Simulation summary

According to PBEsol on HSE06 geometries, Sr on Hf's site next to Ta on Hf's site in HfO2 [Pca21] (charge 0, spin 1/2, about C1 symmetry) (remark: this charge is never the stable one; the electron may be partly the host's own) has a sum of Hf atomic spin populations of -0.01 electrons, a sum of O atomic spin populations of 0.99 electrons, a sum of Sr atomic spin populations of 0.02 electrons and a sum of Ta atomic spin populations of 0.00 electrons.
At the HSE06 level, rhodium replacing hafnium in ordered Hf0.5Zr0.5O2 [Pc, monoclinic] (polar orthorhombic, layer-by-layer Hf/Zr ordering on (001), defect charge -2, total spin 1/2, defect point group ≈ C1) shows a sum of Hf atomic spin populations of 0.00 electrons, a sum of O atomic spin populations of 0.16 electrons, a sum of Rh atomic spin populations of 0.83 electrons and a sum of Zr atomic spin populations of 0.00 electrons.